DFT results

Q: What does rev-vdW-DF2//r2SCAN+rVV10 give for the reaction N-H* + SiH4 → N-SiH3* + H2 (first ligand exchange) on β-Si3N4(0001) with 6.0 NH2 and 6.0 NH per nm² (1.50 nm² cell) (remark: r2SCAN+rVV10 missed its lab check on barriers)?
A: The activation barrier from the adsorbed state is 1.44 eV, the energy of the transition state above the separated reactants is 1.26 eV, the activation energy of the reverse reaction starting from the adsorbed products is 1.87 eV and the overall energy barrier including desorption (largest rise from any state to a later one) is 1.44 eV.

Q: What does rev-vdW-DF2//r2SCAN+rVV10 give for the reaction SiH2(g) + Cl* → SiH2Cl* (insertion in a surface bond) at a surface Si atom on Cl-covered Si(110) (1.25 nm² simulation cell) (remark: not checked against measurements; includes the strain of a crowded layer)?
A: The activation barrier from the adsorbed state is 0.39 eV and the energy barrier of the reverse step is 2.46 eV.

Task: estimate the rev-vdW-DF2//r2SCAN+rVV10 result for the etch step (*O)SiF3 + CH3F(g) → *OCH3 + SiF4(g) (CH3F breaking the last Si-O back bond; once the site has reacted with 2 HF) on amorphous SiO2 with a surface OH concentration of 4.1 × 10¹⁴ cm⁻² (reacting Si initially has nearest neighbors F at 1.56, 1.57 and 1.57 Å and O at 1.60 Å and loses its bond to the one at 1.60 Å, 1.45 nm² cell) (remark: r2SCAN+rVV10 missed its lab check on barriers; one patch of a glass that a learned potential made; one site of one small amorphous model; the surface is metastable, as it has a lower form).
Answer: energy barrier from the adsorbed reactants to the transition state 2.08 eV, ΔETS vs. isolated reactants 1.75 eV, reverse barrier height measured from the adsorbed product state 1.94 eV and overall energy barrier (largest increase from any state to a subsequent one, including desorption) 2.08 eV

Task: estimate the RPBE//r2SCAN+rVV10 result for the reaction TiI4 → TiI3* + I* on TiN (100), bare (1.16 nm² periodic slab model) (remark: r2SCAN+rVV10 missed its lab check on barriers).
Answer: Ea from the adsorbed state 0.64 eV and saddle-point energy relative to the isolated reactants -1.18 eV